r2SCAN+D4 gives BiAl2Te2 (P-3m1, No. 164) (temperature: 300) a largest principal value of the lattice thermal conductivity tensor at room temperature from r²SCAN with van der Waals interactions of 6.6 W m⁻¹ K⁻¹, a lowest principal lattice thermal conductivity at room temperature from the phonon Boltzmann equation with r2SCAN force constants of 0.20 W m⁻¹ K⁻¹, a κ_lat anisotropy (most conductive over least conductive direction) at room temperature in r2SCAN with a dispersion correction of 32.5, an average LTC at room temperature excluding isotope scattering, from r2SCAN Boltzmann transport calculations of 4.79 W m⁻¹ K⁻¹, an average relative linewidth ⟨Γ/ω⟩ at room temperature from the r2SCAN phonon Boltzmann equation of 1.1 % and a κ-weighted median phonon MFP (r2SCAN, BTE, 300 K) of 32.6 nm.
r2SCAN+rVV10 predicts that NbSCl (P63mc, No. 186) (temperature: 300) has a largest principal value of the lattice thermal conductivity tensor at room temperature from r²SCAN with van der Waals interactions of 61.5 W m⁻¹ K⁻¹, a lowest principal lattice thermal conductivity at room temperature from the phonon Boltzmann equation with r2SCAN force constants of 3.00 W m⁻¹ K⁻¹, a κ_lat anisotropy (most conductive over least conductive direction) at room temperature in r2SCAN with a dispersion correction of 20.5, an average LTC at room temperature excluding isotope scattering, from r2SCAN Boltzmann transport calculations of 43.22 W m⁻¹ K⁻¹, a mode-averaged phonon linewidth normalized by frequency at room temperature in r2SCAN with van der Waals corrections of 0.3 % and a relative coherence contribution to the lattice thermal conductivity at room temperature (BTE, r2SCAN) of 0.0 %.
r2SCAN+rVV10 gives PdPS (Pbcn, No. 60) (temperature: 300) a largest principal value of the lattice thermal conductivity tensor at room temperature from r²SCAN with van der Waals interactions of 33.4 W m⁻¹ K⁻¹, an average LTC at room temperature excluding isotope scattering, from r2SCAN Boltzmann transport calculations of 22.84 W m⁻¹ K⁻¹, a four-phonon contribution to the total scattering rate of heat-carrying phonons at room temperature (BTE, r2SCAN) of 6 % and a κ-weighted median phonon MFP (r2SCAN, BTE, 300 K) of 172.5 nm.
r2SCAN+rVV10 gives YSBr (Pmmn, No. 59) (temperature: 300) a largest principal value of the lattice thermal conductivity tensor at room temperature from r²SCAN with van der Waals interactions of 5.4 W m⁻¹ K⁻¹, an average LTC at room temperature excluding isotope scattering, from r2SCAN Boltzmann transport calculations of 3.60 W m⁻¹ K⁻¹, a four-phonon contribution to the total scattering rate of heat-carrying phonons at room temperature (BTE, r2SCAN) of 23 % and a κ-weighted median phonon MFP (r2SCAN, BTE, 300 K) of 12.0 nm.
r2SCAN+rVV10 predicts that ZrNI (R-3m, No. 166) (temperature: 300) has a largest principal value of the lattice thermal conductivity tensor at room temperature from r²SCAN with van der Waals interactions of 16.1 W m⁻¹ K⁻¹, a lowest principal lattice thermal conductivity at room temperature from the phonon Boltzmann equation with r2SCAN force constants of 1.87 W m⁻¹ K⁻¹, a κ_lat anisotropy (most conductive over least conductive direction) at room temperature in r2SCAN with a dispersion correction of 8.6, an average LTC at room temperature excluding isotope scattering, from r2SCAN Boltzmann transport calculations of 11.42 W m⁻¹ K⁻¹, a mode-averaged phonon linewidth normalized by frequency at room temperature in r2SCAN with van der Waals corrections of 1.3 % and a relative coherence contribution to the lattice thermal conductivity at room temperature (BTE, r2SCAN) of 1 %.
r2SCAN+rVV10 predicts that Pd3P2S8 (P-3m1) (temperature: 300) has a largest principal value of the lattice thermal conductivity tensor at room temperature from r²SCAN with van der Waals interactions of 3.0 W m⁻¹ K⁻¹, an average LTC at room temperature excluding isotope scattering, from r2SCAN Boltzmann transport calculations of 2.86 W m⁻¹ K⁻¹, a four-phonon contribution to the total scattering rate of heat-carrying phonons at room temperature (BTE, r2SCAN) of 8 % and a κ-weighted median phonon MFP (r2SCAN, BTE, 300 K) of 36.3 nm.
r2SCAN+D4 predicts that HfTiCl4 (Pmmn) (temperature: 300) has a largest principal value of the lattice thermal conductivity tensor at room temperature from r²SCAN with van der Waals interactions of 29.7 W m⁻¹ K⁻¹, a κ_lat anisotropy (most conductive over least conductive direction) at room temperature in r2SCAN with a dispersion correction of 31.7, an average LTC at room temperature excluding isotope scattering, from r2SCAN Boltzmann transport calculations of 17.71 W m⁻¹ K⁻¹ and a κ-weighted median phonon MFP (r2SCAN, BTE, 300 K) of 83.4 nm.
r2SCAN+rVV10 gives YInTe3 (R3m, No. 160) (temperature: 300) a largest principal value of the lattice thermal conductivity tensor at room temperature from r²SCAN with van der Waals interactions of 4.9 W m⁻¹ K⁻¹, a κ_lat anisotropy (most conductive over least conductive direction) at room temperature in r2SCAN with a dispersion correction of 5.0, an average LTC at room temperature excluding isotope scattering, from r2SCAN Boltzmann transport calculations of 3.65 W m⁻¹ K⁻¹, a mode-averaged phonon linewidth normalized by frequency at room temperature in r2SCAN with van der Waals corrections of 1.3 %, a four-phonon contribution to the total scattering rate of heat-carrying phonons at room temperature (BTE, r2SCAN) of 12 % and a κ-weighted median phonon MFP (r2SCAN, BTE, 300 K) of 44.9 nm.
r2SCAN+rVV10 gives TaOBr2 (Pmmn, No. 59) (temperature: 300) a largest principal value of the lattice thermal conductivity tensor at room temperature from r²SCAN with van der Waals interactions of 12.7 W m⁻¹ K⁻¹, an average LTC at room temperature excluding isotope scattering, from r2SCAN Boltzmann transport calculations of 8.10 W m⁻¹ K⁻¹, a four-phonon contribution to the total scattering rate of heat-carrying phonons at room temperature (BTE, r2SCAN) of 12 %, a κ-weighted median phonon MFP (r2SCAN, BTE, 300 K) of 22.9 nm, a κ_L along a at room temperature (BTE, r2SCAN) of 0.64 W m⁻¹ K⁻¹ and a phonon thermal conductivity along b at room temperature from r²SCAN Boltzmann transport calculations of 12.73 W m⁻¹ K⁻¹.
r2SCAN+rVV10 gives Rh2UO6 (P-31m) (temperature: 300) a largest principal value of the lattice thermal conductivity tensor at room temperature from r²SCAN with van der Waals interactions of 41.5 W m⁻¹ K⁻¹, a lowest principal lattice thermal conductivity at room temperature from the phonon Boltzmann equation with r2SCAN force constants of 6.88 W m⁻¹ K⁻¹, a κ_lat anisotropy (most conductive over least conductive direction) at room temperature in r2SCAN with a dispersion correction of 6.0, an average LTC at room temperature excluding isotope scattering, from r2SCAN Boltzmann transport calculations of 29.98 W m⁻¹ K⁻¹, a mode-averaged phonon linewidth normalized by frequency at room temperature in r2SCAN with van der Waals corrections of 0.5 % and a relative coherence contribution to the lattice thermal conductivity at room temperature (BTE, r2SCAN) of 1 %.
r2SCAN+rVV10 predicts that ZrBrCl (P-3m1) (temperature: 300) has a largest principal value of the lattice thermal conductivity tensor at room temperature from r²SCAN with van der Waals interactions of 25.8 W m⁻¹ K⁻¹, an average LTC at room temperature excluding isotope scattering, from r2SCAN Boltzmann transport calculations of 18.47 W m⁻¹ K⁻¹, a mode-averaged phonon linewidth normalized by frequency at room temperature in r2SCAN with van der Waals corrections of 0.5 %, a relative coherence contribution to the lattice thermal conductivity at room temperature (BTE, r2SCAN) of 1 %, a four-phonon contribution to the total scattering rate of heat-carrying phonons at room temperature (BTE, r2SCAN) of 4 % and a κ-weighted median phonon MFP (r2SCAN, BTE, 300 K) of 58.2 nm.
r2SCAN+rVV10 predicts that NbS2Br2 (C2/m, No. 12) (temperature: 300) has a largest principal value of the lattice thermal conductivity tensor at room temperature from r²SCAN with van der Waals interactions of 7.5 W m⁻¹ K⁻¹, an average LTC at room temperature excluding isotope scattering, from r2SCAN Boltzmann transport calculations of 4.61 W m⁻¹ K⁻¹, a four-phonon contribution to the total scattering rate of heat-carrying phonons at room temperature (BTE, r2SCAN) of 7 % and a κ-weighted median phonon MFP (r2SCAN, BTE, 300 K) of 42.5 nm.